Computed values

Within revTPSS, CsZn4BiAs2 (space group P4/mmm) (+1% uniaxial strain along [001]) is found to have a mean density of states in a window of roughly ±0.2 eV centred on EF of 0.120 states/eV per atom. Within hybrid DFT (HSE06), ZrAl2Ge (space group #139) is found to have a mean density of states in a window of roughly ±0.2 eV centred on EF of 0.306 states/eV per atom and an average electron speed at the Fermi level of 6.622 10⁵ m/s. SrMn2Sb2 (space group #164) was studied in DFT (LDA) (remark: not the ground state), where its mean density of states in a window of roughly ±0.2 eV centred on EF equals 0.918 states/eV per atom, its spin polarisation near the Fermi level equals -6.38 % and its maximum spin magnetic moment on a single atom equals 2.318 Bohr magnetons. Within DFT (LDA), Zn2CdAl2 (space group #139) (same cell size and shape as Zn2InAl2) is found to have a mean density of states in a window of roughly ±0.2 eV centred on EF of 0.398 states/eV per atom. ZrAuGe2 (space group P4/mmm) was studied in DFT-PBEsol (remark: doubtful: the k-mesh, or the interpolation on it, may be too coarse), where its mean density of states in a window of roughly ±0.2 eV centred on EF equals 0.414 states/eV per atom. Within hybrid DFT (HSE06), W3Ge (space group Pm-3n) is found to have a mean density of states in a window of roughly ±0.2 eV centred on EF of 0.343 states/eV per atom. Within DFT-PBEsol, ScCdPd4 (space group #216) is found to have a mean density of states in a window of roughly ±0.2 eV centred on EF of 0.403 states/eV per atom, a VRH shear modulus G of 60.38 GPa, a Young's modulus E in the Hill approximation of 160.1 GPa, an elastic stiffness c11 of 211.5 GPa, an elastic stiffness c12 of 123.3 GPa and an elastic stiffness c44 of 74.56 GPa. CoAgTe4 (space group #10) (at a pressure of 1 GPa) was studied in r2SCAN+SOC, where its mean density of states in a window of roughly ±0.2 eV centred on EF equals 0.438 states/eV per atom. WP2 (space group #71) (same cell size and shape as TaP2) was studied in DFT (r2SCAN), where its mean density of states in a window of roughly ±0.2 eV centred on EF equals 0.535 states/eV per atom, its ħω_p (directional average) equals 3.748 eV and its mean ρ0 × λ over crystal directions equals 15.30 10⁻¹⁶ Ω m². Within hybrid DFT (HSE06), Mo2VSi6 (space group #21) is found to have a mean density of states in a window of roughly ±0.2 eV centred on EF of 0.235 states/eV per atom. Within DFT (r2SCAN), BaRh2GaAs (space group #107) ((100)-plane biaxial strain: -0.5%) is found to have a mean density of states in a window of roughly ±0.2 eV centred on EF of 0.266 states/eV per atom, an energy relative to the unstrained structure of 0.376 meV/atom and an average of the two in-plane principal stresses (tension taken as positive) of -0.592 GPa. CaPdZnGa2 (space group #119) was studied in r2SCAN-L, where its mean density of states in a window of roughly ±0.2 eV centred on EF equals 0.469 states/eV per atom. BaPd2Ag4 (space group #139) was studied in SOGGA, where its mean density of states in a window of roughly ±0.2 eV centred on EF equals 0.343 states/eV per atom, its VRH shear modulus G equals 31.62 GPa, its Young's modulus E in the Hill approximation equals 85.79 GPa, its elastic stiffness c11 equals 129.2 GPa, its elastic stiffness c12 equals 106.5 GPa and its elastic stiffness c13 equals 61.85 GPa. Ca2RhCuGa (space group #44) (at a pressure of 2 GPa) was studied in r2SCAN+SOC, where its mean density of states in a window of roughly ±0.2 eV centred on EF equals 0.476 states/eV per atom. BaPtSn (space group #187) was studied in OFR2, where its mean density of states in a window of roughly ±0.2 eV centred on EF equals 0.842 states/eV per atom and its average electron speed at the Fermi level equals 4.073 10⁵ m/s. MoPAs (space group #36) was studied in DFT (r2SCAN), where its mean density of states in a window of roughly ±0.2 eV centred on EF equals 0.162 states/eV per atom. D019 Fe3Ga ((10-10)-plane biaxial strain: +1.6%) was studied in hybrid DFT (HSE06), where its mean density of states in a window of roughly ±0.2 eV centred on EF equals 0.397 states/eV per atom, its spin polarisation near the Fermi level equals -30.10 % and its maximum spin magnetic moment on a single atom equals 3.111 Bohr magnetons. Experiment gives unstrained Fe3Ga (Fm-3m) an ordered moment of 2.18 μB (for Fe, 298 K, site D). Within DFT-PBEsol, PtPd2Cd (space group #123) is found to have a mean density of states in a window of roughly ±0.2 eV centred on EF of 0.887 states/eV per atom, a VRH shear modulus G of 46.87 GPa, a Young's modulus E in the Hill approximation of 129.7 GPa, an elastic stiffness c11 of 226.0 GPa, an elastic stiffness c12 of 156.3 GPa and an elastic stiffness c13 of 174.4 GPa. Within r2SCAN+SOC, LaPdAuAg (space group R3m) is found to have a mean density of states in a window of roughly ±0.2 eV centred on EF of 0.387 states/eV per atom and an average electron speed at the Fermi level of 5.559 10⁵ m/s. Ru2CoAl3 (space group P-3m1) was studied in DFT (r2SCAN), where its mean density of states in a window of roughly ±0.2 eV centred on EF equals 0.630 states/eV per atom, its ħω_p (directional average) equals 5.737 eV, its bare in-plane plasma frequency ωp,ab equals 5.840 eV, its unscreened plasma frequency along c equals 5.525 eV, its mean ρ0 × λ over crystal directions equals 9.253 10⁻¹⁶ Ω m² and its in-plane ρλ product equals 9.373 10⁻¹⁶ Ω m². Within DFT (r2SCAN), V2Al (space group #63) is found to have a mean density of states in a window of roughly ±0.2 eV centred on EF of 0.826 states/eV per atom, a ħω_p (directional average) of 2.937 eV and a mean ρ0 × λ over crystal directions of 13.73 10⁻¹⁶ Ω m². Within r2SCAN+SOC, TiZn5 (space group #65) is found to have a mean density of states in a window of roughly ±0.2 eV centred on EF of 0.432 states/eV per atom. Within SCAN+rVV10, Rh2In3 (space group P-3m1) (-0.8% uniaxial strain along [0001]) is found to have a mean density of states in a window of roughly ±0.2 eV centred on EF of 0.612 states/eV per atom, an energy relative to the unstrained structure of 1.204 meV/atom and a uniaxial stress (tension positive) of -1.948 GPa. Zr2AgCu (space group #99) (same cell size and shape as Ti2AgCu) was studied in rVV10, where its mean density of states in a window of roughly ±0.2 eV centred on EF equals 0.520 states/eV per atom and its average electron speed at the Fermi level equals 5.256 10⁵ m/s.